Simulation summary

sapphire (aluminum(III) oxide), pair made of an Al vacancy and Al-site Ga, charge -2, spin 1/2, about C1 symmetry, nucleus: Al with 6 O at 1.90 to 1.94 Å, part of the defect, 3.79 Å from the atom with the most spin by DD-PBE0 on HSE06 geometries => ²⁷Al quadrupolar coupling constant 4.00 MHz, spin density integrated over the atom's Voronoi cell 0.000 electrons
cubic Y2O3 (Ia-3), Ca on Y's site next to Zr on Y's site, charge +1, spin 1/2, on the Y site with 6 O at a mean 2.28 Å and the Y site with 6 O at a mean 2.28 Å, about C1 symmetry, nucleus: O with 3 Y at 2.24 to 2.29 Å and 1 Ca at 2.35 Å, 2.95 Å from the atom with the most spin by HSE06 hybrid DFT => oxygen-17 hyperfine interaction tensor eigenvalue closest to zero 1.63 MHz, intermediate-magnitude principal value of the ¹⁷O hyperfine tensor 1.68 MHz, oxygen-17 hyperfine interaction tensor eigenvalue farthest from zero -11.4 MHz, A_iso^core(¹⁷O) 3.56 MHz
(2×2) phase of fcc-site O on Ir(111) at 1/4 ML coverage, C atom (bonded to H, 2 C and Ir; C-C 1.43 to 1.51 Å, C-Ir 2.18 Å; one of 4 alike) of intact adsorbed (1,3-cyclohexadiene)(methylcyclopentadienyl)iridium, adsorbed at a surface density of 0.98 × 10¹⁴ per cm² by r2SCAN on r2SCAN+rVV10 geometries (remark: partly dissociated, with a bond stretched by over 18%; a bond of the surface opens) => ground-state Bader charge of C -0.10 e, atoms-in-molecules (AIM) charge on C with the core vacancy present and its charge counted -1.13 e, Bader electron gain ΔN of the adsorbate in response to core ionization (overestimates the transferred charge) 0.82, initial-state C 1s CLS range over like atoms (max − min) 0.33 eV
monoclinic hafnium(IV) oxide (P2₁/c, no. 14), pair made of H in an interstitial position and Hf-site Ti, total magnetic moment 0 μB for q = +1 and 1 μB for q = 0, metastable configuration at q = +1 by DD-r2SCAN (remark: such values missed their lab check) => vertical emission energy for recombination of a conduction band electron with the defect in charge state +1 1.88 eV, vertical optical ionization energy, electron to the conduction band, initial charge state 0 4.04 eV
Si etch reaction in which HF₂⁻(aq) accompanied by NH₄⁺(aq) cleaves the Si-Si bond of the model cluster Si(SiH₃)₂F-SiH₃, 3 additional explicit water molecules, 1 M preassociated etchant, associative pathway by ωB97M-V/SMD//B3LYP-D4 (remark: this method missed its lab check) => Gibbs free energy barrier at 25 °C (largest rise from the reactants or any preceding minimum) 86.3 kJ mol⁻¹, common logarithm of the transition-state theory (TST) rate per bond per second with 1 molar pre-associated etchant at 25 °C -2.3
abstraction reaction Al(C₂H₅)₃ + CF₃ → Al(CH₃CH)(C₂H₅)₂ + CHF₃ in the gas phase by PBE0-D3(BJ)//ωB97X-D3(BJ) => enthalpy change of the reaction at 298 K -52.4 kJ mol⁻¹
an O vacancy near the interface of amorphous La2O3 on amorphous HfO2, 5.4 Å into the amorphous HfO2 from interface 1, at a site bonded to 3 Hf by HSE06 hybrid DFT (remark: one site in one model; the glass itself may hold the carrier; not converged with the cell's size; a lower structure may be missing; this method missed its lab check) => trap energy ET − EV for the +2/0 transition, with respect to the a-La₂O₃ valence band 3.86 eV, energy from the +2/0 transition level up to the amorphous La₂O₃ CBM 0.86 eV, trap energy ET − EV for the +2/0 transition, with respect to the a-HfO₂ valence band 4.54 eV, energy from the +2/0 transition level up to the amorphous HfO₂ CBM 1.02 eV
substitutional Ru on a Ti site at the C54 TiSi₂(001)/bcc Ta(110) coincidence interface, solute areal density 1/(1.18 nm²), lattice-matched with 6:15 surface cells at a relative rotation of 10.7°, Ta lattice strained 1.6% and 0.2%, lattice parameters ordered a < b < c by DFT (PBEsol) (remark: not checked against measurements; an idealized interface, with no sites tried inside the Ta) => solute segregation energy to the energetically preferred site from a substitutional site in bulk TiSi₂ (negative if bound) -0.76 eV